Simulation summary

Compound, Symmetry, Case, Method, Calculated smallest direct gap [eV]
tetragonal Y3Sc2Ga2N7, #139, keeping the Y3Sc2In2N7 lattice, HSE06, 1.138
GeSi3, I-42d, +3% uniaxial strain along [100], LMBJ, 1.099